DFT results

formula; symmetry; method; result
trigonal Pt2Ga2Al intermetallic; P-3m1; r2SCAN; "√⟨v_F²⟩ 10.48 10⁵ m/s; a-axis plasma energy ħω_p 5.98 eV; Drude plasma frequency for E ∥ b 5.98 eV; ω_p,c 4.72 eV"
tetragonal Zr10Co5Ir4CuSn2Bi8; P-4; r2SCAN; "modulus of elasticity in shear 65 GPa; modulus of elasticity in tension 168 GPa"
CuCo4InSe8; F-43m; HSE06; calculated minimum vertical gap between the valence and conduction bands 1.60 eV
monoclinic Cu21OTe16; Pm; r2SCAN; formation energy -0.07 eV atom⁻¹